DFT results

[PET-OMat-S (machine-learned potential)] Pd3Cd3Sb2 [Pm], +2% biaxial strain in the (010) plane: ΔE vs. the undeformed cell = 3.179 meV per atom, mean in-plane normal stress in the tension-positive convention = 1.099 GPa
[MACE-MPA-0 (machine-learned potential)] monoclinic Ga2In4P3As3 [Cm, monoclinic], uniaxial [001] strain of -0.75%: ΔE vs. the undeformed cell = 0.341 meV per atom, σ_uniaxial (tensile > 0) = -0.556 GPa
[GFN1-xTB (tight binding)] Al6P5As [P3m1], +1% biaxial strain in the (0001) plane: ΔE vs. the undeformed cell = 1.870 meV per atom, mean in-plane normal stress in the tension-positive convention = 1.347 GPa
[LDA] C [R-3m], +1% uniaxial strain along [1-100]: ΔE vs. the undeformed cell = 2.504 meV per atom, σ_uniaxial (tensile > 0) = 10.06 GPa